With DFT (r2SCAN), we obtain for Ni2ZnSn4 (R-3m) a ρ of 8.027 g/cm^3, a mean nearest-neighbor separation of 2.593 Å, a lattice constant a of 4.270 Å, a unit-cell parameter c of 25.85 Å and a ⟨d⟩ from the Ni site to its 8 NNs of 2.643 Å. With DFT (PBEsol), we obtain for Ti3VNi4 (P4/mmm) a ρ of 6.996 g/cm^3, a mean nearest-neighbor separation of 2.530 Å, a lattice constant a of 3.113 Å, a unit-cell parameter c of 10.52 Å and a mean radius of the first coordination shell around the nickel site of 2.666 Å. With hybrid DFT (HSE06), we obtain for SrCaSn2O6 (P4/mmm) a ρ of 5.814 g/cm^3, a mean nearest-neighbor separation of 2.185 Å, a lattice constant a of 5.711 Å, a unit-cell parameter c of 4.037 Å and a ⟨d⟩ from the Sr site to its 12 NNs of 2.865 Å. With DFT (r2SCAN), we obtain for MgAg2TeSe4 (P2/m) a ρ of 6.335 g/cm^3 and a mean nearest-neighbor separation of 2.779 Å.